Computed values

RPBE run on interstitial N at the Σ5 (310)[001] symmetric tilt grain boundary in L12 Al3Sc, one solute atom per 1.06 nm² (remark: not checked against measurements) finished: lowest segregation energy relative to an interstitial site in bulk Al3Sc (negative = favored) = -1.02 eV